Calculated properties

r2SCAN meta-GGA predicts that Sc4PdCuGa2 (space group R-3m) has a calculated E_g of 0.00 eV.
r2SCAN meta-GGA gives CaGaSi (space group P63/mmc) an ε_2 at 0.5 eV excluding the intraband (Drude) term of 25, an ε_2 at 0.75 eV excluding the intraband (Drude) term of 14, an ε_2 at 1 eV excluding the intraband (Drude) term of 9.7, an ε_2 at 1.25 eV excluding the intraband (Drude) term of 9.9, an ε_2 at 1.5 eV excluding the intraband (Drude) term of 6.6 and an ε_2 at 2 eV excluding the intraband (Drude) term of 5.7.
GW (G0W0 from r2SCAN) gives Sr2Nb2O7 (space group Cmcm) a calculated E_g of 4.20 eV. In experiments on Sr2Nb2O7 (layered perovskite, Cmc21), the band gap is 3.9 eV.
r2SCAN meta-GGA predicts that Rh3Sn (space group P63/mmc) has a spectral width of the hyperbolic regime of 0.00 eV and an absorptive part ε_2 of the interband dielectric function averaged from 800 to 2500 nm of 50.
r2SCAN meta-GGA gives Ca3Hg (space group Pnma) a plasma energy of 2.11 eV, an rms electron group velocity at E_F of 3.58 ×10⁵ m/s, a product of resistivity and mean free path of 44.0 ×10⁻¹⁶ Ω m², a min. plasma freq. of 2.10 eV, a maximum Drude plasma frequency of 2.11 eV and a resistivity–mean free path product along the best axis of 40.9 ×10⁻¹⁶ Ω m².
r2SCAN+rVV10 shifted to the HSE06 gap gives Rb2KYCl6 (space group P21/c) a RI (long-wavelength limit) of 1.61, an electronic part of the relative permittivity (ε_el) of 2.59, a RI at 589 nm of 1.63, a long-wavelength birefringence of 0.004, a Δn(589 nm) of 0.004 and a V_d of 46.
r2SCAN meta-GGA predicts that Sc2CuZn3 (space group Pmm2) has a mean Bader basin volume V_Bader of Sc of 11.6 Å^3, a mean Bader basin volume V_Bader of Cu of 18.7 Å^3 and a mean Bader basin volume V_Bader of Zn of 19.3 Å^3.
r2SCAN meta-GGA gives Mo2Ni6Ir (space group Fmmm) a color coordinate L* of 84, an a* coordinate in CIELAB color space of 0.00, a b* value of -1 and a chroma (C*_ab) of 1.
r2SCAN meta-GGA predicts that Ru2HfIn (space group P4/mmm) has an EFG V_zz (Ru) of -4.91 ×10²¹ V/m², an EFG asymmetry parameter η at the Ru site of 0.23, a Ru quadrupolar coupling constant C_Q (absolute value) of 54.6 MHz, a highest Ru NQR frequency of 16.2 MHz, an EFG V_zz (Hf) of -3.65 ×10²¹ V/m² and an EFG asymmetry parameter η at the Hf site of 0.00.
r2SCAN meta-GGA predicts that La2IrAgZn (space group P21/m) has a g(E_F) of 0.59 per eV per atom.
r2SCAN+rVV10 predicts that KYMgCl6 (space group P-31c) has a mean Bader basin volume V_Bader of K of 21.6 Å^3, a mean Bader basin volume V_Bader of Y of 13.9 Å^3, a mean Bader basin volume V_Bader of Mg of 5.5 Å^3 and a mean Bader basin volume V_Bader of Cl of 34.9 Å^3.
r2SCAN+rVV10 gives CaBr4 (space group P-1) a density-of-states mass of conduction electrons of 4.4 m_e, an effective density of states at the conduction band edge at room temperature of 2.3e+20 cm⁻³, a ΔE to next CB of 0.14 eV, a hole mass of 1.5 m_e, a valence band DOS mass of 2.2 m_e and a VB effective density of states at room temperature of 8.4e+19 cm⁻³.